Simulation summary

Ga-Zn-O in the amorphous phase (Ga:Zn at. ratio 1:1), Ga atom (bonded to 4 O; 3.46 Å from the defect) at an O vacancy holding one H (charge +1; as H on metal; the missing O was bonded to 1 Ga and 3 Zn; nearest metals Zn at 1.7 Å, Zn at 2.0 Å, Ga at 2.1 Å, Zn at 2.9 Å and Ga at 3.4 Å) by LAK on r2SCAN geometries (remark: such values missed their lab check; a learned potential made the glass; the sign means little, as η is near 1) => C_Q (e²qQ/h) of ⁷¹Ga -8.4 MHz
pristine (001) facet of C54-type TiSi$_2$, C atom (bonded to 2 H, and to 2 Si and Ti of the surface) of intact adsorbed CH2, surface coverage 0.64 nm⁻² by RPBE ΔSCF on r2SCAN+rVV10 geometries (remark: not checked against measurements; the thin slab distorts; the surface is metastable, as it has a lower form) => shift in C 1s core ionisation energy (binding energy plus adsorbate-free surface work function) relative to carbon attached to 4 H in CH$_4$ gas -2.81 eV
aqueous Si-N scission with the H$_3$PO$_4$/H$_3$O⁺ pair as the etchant (Si(CH$_3$)$_3$-NHSiH$_3$ cluster for SiCN), adduct-free direct pathway, 1 M etchant as a preformed complex, 3 added explicit waters by PBE0-D3(BJ)/SMD//B3LYP-D4 (remark: this method missed its lab check) => relative Gibbs energy of the pre-reactive complex (25 °C, separated reactants as zero) -13.1 kJ/mol, Gibbs free energy of the transition state (Si–O formation, Si–N cleavage and H transfer) relative to the separated reactants at 25 °C 23.8 kJ/mol, free energy of the product complex with respect to the isolated reactants at 25 °C -62.3 kJ/mol
clean TiN(100), surface Ti atom (bonded to 5 N, and to Si of the adsorbate; 0.1 Å below the adsorbate-free surface's top heavy atom) beside reacted SiBr4 (split into Br3Si (on Ti) and Br (on Ti)), surface coverage 0.86 nm⁻² by RPBE ΔSCF on r2SCAN+rVV10 geometries (remark: its lab check passed, but had no case like this; its calibration, in a metal, may not carry over; other products may be lower) => Ti 2p3/2 core-level binding energy relative to E$_F$ (calibrated against one experimental peak) 454.77 eV